Q: What does r²SCAN give for Sr$_{6}$Mn$_{2}$TiGe$_{3}$O$_{18}$ (Pmmm, orthorhombic)?
A: The maximum local magnetic moment is 2.44 μB, the magnetization is 0.00 T and the energy gain of the FM state over the most stable alternative spin configuration is -39.2 meV per magnetic atom.

Q: What does r²SCAN give for Ca$_{9}$ReO$_{9}$ (P4/nmm, tetragonal)?
A: The cell volume per atom is 13.8 Å^3/atom.

Q: What does a learned potential, on slabs that it relaxed and DFT didn't give for NaMgBi (P$\bar{6}$2m, hexagonal) (face: (0 0 1))?
A: The area-weighted surface energy of the Wulff shape (MLIP-relaxed slabs, no DFT relaxation) is 0.55 J/m^2, the Wulff area fraction of the main facet family from slabs relaxed with a machine-learning potential but not with DFT is 42 %, the equilibrium crystal shape (ECS) flatness (slabs relaxed by ML potential, not DFT) is 1.19, the equilibrium morphology elongation (slabs optimised with an ML potential, not with DFT) is 1, the Wulff shape sphericity (MLIP-relaxed slabs, no DFT relaxation) is 0.96 and the proportion of the equilibrium habit covered by {001} faces, based on MLP-relaxed slabs without DFT re-relaxation is 2 %.

Q: What does r²SCAN give for Ta$_{3}$Al$_{2}$C (P4$_{1}$32, cubic)?
A: The ΔH$_{f}$ is -0.53 eV per atom.

Task: estimate the PBEsol result for TaAl$_{12}$ (P6$_{3}$/m, hexagonal).
Answer: ΔH$_{f}$ 0.00 eV per atom

Q: What does r²SCAN+rVV10 give for MgScSi$_{2}$Te$_{6}$ (R3, rhombohedral)?
A: The cell volume per atom is 29.5 Å^3/atom.

Task: estimate the r²SCAN result for the point defect Va$_{\mathrm{Mg}}^{×}$ in β-MgPd$_{3}$ (Pm$\bar{3}$m, cubic).
Answer: change in total cell magnetization due to one vacancy 0.00 μB

Task: estimate the r²SCAN result for CsLiCa2Tc2O10 (P4/nmm).
Answer: incompressibility 39 GPa

Q: What does r²SCAN give for TiNi$_{14}$Si (P4/mmm, tetragonal)?
A: The mass density is 8.68 g/cm³, the ΔE vs. competing phases is 49 meV/atom, the crystal binding energy relative to isolated atoms is 4.83 eV per atom and the electronic DOS g(E$_{F}$) is 1.23 per eV per atom.

Task: estimate the r²SCAN+U result for Mn$_{3}$In$_{3}$SnSbO$_{12}$ (R3, rhombohedral).
Answer: net magnetic moment μ 0.00 μB per atom

Task: estimate the r²SCANh result for Li$_{9}$In$_{2}$N$_{5}$ (P$\bar{1}$, triclinic).
Answer: calculated band gap 2.32 eV

Q: What does the study of doping limits (r²SCAN+rVV10, against HSE06's band edges) give for SiTe$_{2}$ (I$\bar{4}$2d, tetragonal)?
A: The p-type dopability limit above the valence band edge is -0.50 eV.

Q: What does r²SCAN give for a (31$\bar{1}$) slab of PbIn$_{16}$Se$_{7}$S$_{16}$ (C2, monoclinic) (remark: may be polar)?
A: The surface energy γ is 0.36 J/m^2.

Q: What does r²SCAN+rVV10 give for Ba$_{3}$SrCu$_{2}$Sc$_{2}$O$_{6}$Te$_{2}$ (P4mm, tetragonal)?
A: The mass density is 6.05 g/cm³, the ΔE vs. competing phases is 31 meV/atom and the crystal binding energy relative to isolated atoms is 5.61 eV per atom.

Task: estimate the the study of adsorption in HSE06+D4 (starting from r²SCAN's structures) result for the (001) surface of Ba2VS4 (Pnma) (slab: large).
Answer: HSE06-D4 E$_{ad}$ of H -0.14 eV

Q: What does HSE06 give for SrLaAlGeN$_{4}$ (I$\bar{4}$, tetragonal)?
A: The calculated min. direct gap is 4.07 eV, the calculated electronic band gap E$_{g}$ with SOC included is 3.85 eV, the mass density is 5.63 g/cm³ and the ΔE vs. competing phases is 107 meV/atom.